Simulation summary

Crystal; Symmetry; Method; Remark; Bulk modulus K [GPa]
Ta2AsP; Imm2, no. 44; GGA-PBE; -; 190
Ba2SbVO6; Pm, no. 6; PET-OMat-S (machine-learned potential); doubtful: it relaxed to a cell whose proportions differ from the given one's by over 8%; 64
IrAgSi2; Pmn21, no. 31; PET-OMAD-S (machine-learned potential); -; 168
thortveitite-type cadmium pyrovanadate; -; MACE-MPA-0 (machine-learned potential); -; 81
Ni2GeSi; P21/m, no. 11; PET-OMat-S (machine-learned potential); -; 146
Cu3VSeS3; R3m, no. 160; GGA-PBE; -; 40
Cu4SiGeO8; I-4m2, no. 119; SevenNet-0 (machine-learned potential); -; 77
YGaAl2O6; R3, no. 146; GGA-PBE; -; 176